{"formula": "ZrTi3O8", "sg": "Cmmm", "xc": "HSE06 hybrid DFT", "theoretical smallest direct gap [eV]": 3.736}
{"formula": "2H-SiC", "sg": "P63mc", "case": "P substituting for Si, 1 in 18", "xc": "DFT (PBEsol)", "lattice constant a [Å]": 3.078, "lattice constant c [Å]": 5.021, "mean distance from the doped site to its 4 nearest neighbours [Å]": 1.828, "change in volume per atom [%]": -0.396}
{"formula": "LiGdSe2", "sg": "R-3m, no. 166", "case": "V_Li^{0}, 28-atom supercell", "xc": "DFT (PBEsol)", "net spin moment of the cell [μB]": 48, "largest spin moment on one atom [μB]": 6.894}
{"formula": "RuIrGeSi", "sg": "P4mm", "case": "(110) surface, 8.2 Å film", "xc": "AM05", "density of states within about 0.2 eV of the Fermi level [states/eV per atom]": 0.559}
{"formula": "Pb4Si4C5Ge3", "sg": "Pm, no. 6", "xc": "DFT (PBEsol)", "density of states within about 0.4 eV of the Fermi level [states/eV per atom]": 0.212}
{"formula": "BaNaP6", "sg": "Cm", "case": "Hf substituting for Na, 1 in 4", "xc": "DFT (PBE)", "substitution energy [eV]": -0.2}
{"formula": "GaN", "case": "(110) slab, film thickness ~10 Å", "xc": "HSE06@PBE", "electron affinity [eV]": 3.9}
{"formula": "TaSbNbAsO10", "sg": "Amm2, no. 38", "xc": "DFT (PBE)", "highest zone-centre vibration of the computed cell [cm⁻¹]": 943.6}
{"formula": "alpha-SnS", "sg": "Pnma, no. 62", "case": "(010) surface, film thickness 4.0 Å", "xc": "DFT-LDA", "ionization potential [eV]": 5.2, "measured": "SnS (Pnma): ionisation energy = 4.71 eV (single crystal, 300 K, XPS)"}
{"formula": "In4GaAlN6", "sg": "Cm", "xc": "PBEsol+D3(BJ)", "remark": "doubtful: it includes the strain energy of another functional's geometry", "energy of mixing from Ga5AlN6 and In5AlN6 in the P31m structure [meV/atom]": -3.765}
{"formula": "InAlAsSb", "sg": "R3m, no. 160", "xc": "LAK", "density of states within about 0.4 eV of the Fermi level [states/eV per atom]": 0.406}
{"formula": "CdZnSnO4", "sg": "Pmma, no. 51", "xc": "HSE06 hybrid DFT", "theoretical band gap [eV]": 2.0}
{"formula": "CdZnSSe", "sg": "P3m1", "case": "neutral Zn vacancy, under -1.5% of biaxial strain in the (0001) plane (on the ordered crystal's own axes), 36-atom cell", "xc": "DFT-LDA", "mean outward shift of the defect site's first shell of neighbours [Å]": -0.090, "largest shift of a host atom [Å]": 0.309}
{"formula": "HfTi3O8", "sg": "Cm", "xc": "DFT (PBEsol)", "lattice constant a [Å]": 12.49, "lattice constant b [Å]": 3.833, "lattice constant c [Å]": 8.722, "β of the conventional cell [°]": 134.3}
{"formula": "ZnGeP2", "sg": "P-4m2, no. 115", "case": "Si_P, on 1 of 16 sublattice sites", "xc": "DFT (PBEsol)", "substitution energy [eV]": 1.2}
{"formula": "InAl4P3As2", "sg": "R3m", "xc": "r2SCAN meta-GGA", "lattice constant a [Å]": 3.986, "lattice constant c [Å]": 48.88}